Computed values

When a (112)-oriented surface of CuAu-ordered GaAlAs₂ is calculated with DFT-r2SCAN, the ionization energy is 5.40 eV.
When cubic Ba1 Bi1 K1 Nb1 O6 in F-43m is calculated with DFT-r2SCAN, the root-mean-square Fermi velocity is 5.24 10⁵ m/s, the plasma frequency along a is 3.00 eV, the plasma frequency along b is 3.00 eV and the plasma frequency along c is 3.00 eV.
When Cu5MgGe2O8 in C2/m is calculated with DFT-r2SCAN, the bulk modulus is 144 GPa.
When OsTc7N4 in P-3m1 is calculated with DFT-r2SCAN, the net magnetic moment is 0.00 μB/atom.
When Ba4ZnGaN4 in C2/m is calculated with DFT-r2SCAN, the field gradient Vzz at Ga is -23.48 10²¹ V/m², the asymmetry η of the gradient at Ga is 0.10, the quadrupole resonance frequency of ⁶⁹Ga is 48.62 MHz and the quadrupole coupling of ⁶⁹Ga is 97.07 MHz.
When orthorhombic Al1 Ga2 N3 in Imm2 is calculated with DFT-r2SCAN, the lattice thermal conductivity in its best direction at 300 K by the Boltzmann equation in r2SCAN is 149.86 W/(m K).
When monoclinic Cu1 Gd1 La1 O6 Ti1 in P2₁ is calculated with DFT-HSE06, the formation energy is -2.91 eV/atom.
When a (010)-oriented surface of monoclinic Mo2 V3 W6 in C2/m is calculated with DFT-r2SCAN, the work function is 4.76 eV.
When monoclinic Cs2 Ga1 In1 Te4 in Cc is calculated with DFT-HSE06, the calculated least direct gap is 2.26 eV.
When a (11-21)-oriented surface of hexagonal Al1 Bi2 Rh3 in P-62m is calculated with DFT-r2SCAN, the surface energy is 0.72 J/m2.
When rhombohedral Ni1 O3 Pt1 in R3c (temperature: 300) is calculated with r2SCAN+U (remark: without scattering by spins), the lattice thermal conductivity in its best direction at 300 K by the Boltzmann equation in r2SCAN+U is 45.23 W/(m K), the mean lattice thermal conductivity with one isotope of each element at 300 K by the Boltzmann equation in r2SCAN+U is 43.34 W/(m K), the lattice thermal conductivity along a at 300 K by the Boltzmann equation in r2SCAN+U is 41.45 W/(m K), the lattice thermal conductivity along b at 300 K by the Boltzmann equation in r2SCAN+U is 41.45 W/(m K) and the lattice thermal conductivity along c at 300 K by the Boltzmann equation in r2SCAN+U is 45.23 W/(m K).
We ran optB86b-vdW on beta-In₂Se₃ in R-3m and found that its net magnetic moment is 0.00 μB/atom.
We ran r2SCAN+rVV10 on cubic Cl6 Cs1 Sn2 in Fm-3m and found that its bulk modulus is 33 GPa.
We ran r2SCAN+U on triclinic Ca1 Fe3 Na4 O16 P4 in P-1 and found that its formation energy is -2.46 eV/atom.
When tetragonal Pb3 Sb1 Te2 in I4/mmm is calculated with r2SCAN+rVV10, the density is 8.34 g/cm³, the cohesive energy is 3.14 eV/atom and the states at Fermi level is 0.355 per eV per atom.
We ran DFT-r2SCAN on monoclinic Ga3 In1 O6 in Cm and found that its formation energy is -1.93 eV/atom.